r2SCAN shifted to the HSE06 gap gives AgGa₂O₂(PO₄) (C2/c) a n (λ = 589 nm, E at 3° to a) of 1.74, a RI at 589 nm (along b) of 1.74 and a refractive index (589 nm, nearly ⊥ ab plane) of 1.75. r2SCAN shifted to the HSE06 gap gives CsTl₂MgF₅ (Immm) an index of refraction for a-polarized light (589 nm) of 1.82, a RI at 589 nm (along b) of 1.78 and an index of refraction along c at a wavelength of 589 nm of 1.76. r2SCAN shifted to the HSE06 gap predicts that AgCu4(AsO4)3 (C2/c) has a n (λ = 589 nm, E at 7° to c) of 1.87, an index of refraction at 589 nm approximately perpendicular to the bc-plane of 2.09 and a RI at 589 nm (along b) of 2.13. r2SCAN+rVV10 shifted to the HSE06 gap predicts that Ga2ZrBr4Cl2 (C2/m) has a refractive index (589 nm, nearly ⊥ ab plane) of 2.19, a RI at 589 nm (along b) of 2.22 and a n (λ = 589 nm, E at 5° to a) of 2.33. r2SCAN+rVV10 shifted to the HSE06 gap predicts that K₂SeCl₈ (C2/m) has a RI at 589 nm (along b) of 2.03, a n (λ = 589 nm, E at 5° to c) of 2.04 and an index of refraction at 589 nm approximately perpendicular to the bc-plane of 2.42. r2SCAN shifted to the HSE06 gap predicts that HfAs8O18 (C2/c) has a RI at 589 nm (along b) of 1.87, a n (λ = 589 nm, E at 30° to c) of 1.89 and a n (λ = 589 nm, E at 39° to a) of 1.93. r2SCAN+rVV10 shifted to the HSE06 gap gives C₅H₃NOS (P2₁/c) an index of refraction at 589 nm approximately perpendicular to the bc-plane of 1.52, a n (λ = 589 nm, E at 9° to c) of 1.97 and a RI at 589 nm (along b) of 2.25. r2SCAN+rVV10 shifted to the HSE06 gap gives Pb₂RuCl₈ (C2/m) a RI at 589 nm (along b) of 1.99, a n (λ = 589 nm, E at 9° to a) of 2.10 and a refractive index (589 nm, nearly ⊥ ab plane) of 2.45.